First-principles data

[r2SCAN+rVV10] isolated slab with 8 metal-atom layers built from bulk P42/nmc Hf0.5Zr0.5O2 in the (100) orientation, indexing cell 3.6 × 3.6 × 5.2 Å, alternate-plane Hf/Zr order, substitution per face: 1 × (2 Cl for one O) per 37 Å² (remark: not checked against measurements): surface energy (mean of both faces, relative to the crystal and free HCl and H2O at 0 K) = 0.66 J/m², energy relative to the bulk monoclinic (P21/c) phase and free HCl and H2O at 0 K = 286.0 meV per cation, energy of the crystal that it was cut from relative to the bulk monoclinic (P21/c) phase = 94.5 meV per cation, magnitude of the difference between its faces' vacuum levels = 0.00 eV